Computed values

formula & case & functional & remark & result \\
\hline
hydroxylated (001) face of anatase-phase TiO2 bearing 4.7 terminal OH groups per square nanometer & Ti atom (in ClHOTi; bonded to O and Cl, and to 2 O of the surface) of the adsorbed product of the step (O)2TiCl2* + H2O → (O)2TiCl(OH)* + HCl (earlier: TiCl4 binds at O-H and loses Cl as HCl, then the grafted group loses Cl as HCl to another O-H), 0.78 nm⁻² coverage & PBEsol ΔSCF on r2SCAN+rVV10 geometries & its lab check passed, but had no case like this; the real surface's full reconstruction is left out; its calibration, in a metal, may not carry over; the product may have lower forms; less sure for a transition metal in a compound & Ti 2p3/2 core-level binding energy (CLBE, from the surface's pre-adsorption vacuum level, aligned to one measured peak) 462.64 eV \\
bare TiN(100) & surface Ti atom (bonded to 5 N, and to S of the adsorbate; 0.4 Å above the adsorbate-free surface's top heavy atom) beside adsorbed atomic S, coverage 0.86 per nm² & r2SCAN ΔSCF on r2SCAN+rVV10 geometries & its lab check passed, but had no case like this; its calibration, in a metal, may not carry over; a bond of the surface opens & Ti 2p3/2 core-level binding energy relative to EF (calibrated against one experimental peak) 455.19 eV \\